According to rev-vdW-DF2, a thin film exposing the (110) face of NbVMn2 (≈10 Å thick, Mn → Re substitution at the outermost Mn sites) has a work function of 5.23 eV.
At the MS-PBEl level, the (110) surface of V3Al [Fm-3m] (4.2 Å film) shows a work function of 4.29 eV.